Computed values

KFe2F6 [#129]
functional: r2SCAN+U
magnetic moment: 0.1 μB per atom

K2H2S3O11 [#5]
functional: r2SCAN+rVV10
V/N: 14 A^3/atom

ordered ScGa0.5Al0.5 [#63]
functional: r2SCAN
mass per unit volume: 3.98 g/cm3
energy of cohesion: 4.12 eV/atom
density of states at the Fermi level: 0.633 per eV per atom

ordered Ga0.5Al0.5Sb [#115]
functional: r2SCAN
V/N: 29 A^3/atom

RbFePdF6 [#62]
functional: r2SCAN+U
magnetic moment: 0.3 μB per atom

KTl2PdBr5 [#123]
functional: r2SCAN+rVV10
heat of formation: -1.0 eV/atom

CoCrO(AsO4) [#15]
functional: r2SCAN+U
maximum altermagnetic spin splitting: 0.56 eV
mean altermagnetic band splitting: 0.098 eV
stabilization energy of the best altermagnetic state over the best non-altermagnetic state: 3.4 meV per magnetic atom

thortveitite-type manganese(II) pyroarsenate
functional: r2SCAN+U
heat of formation: -1.8 eV/atom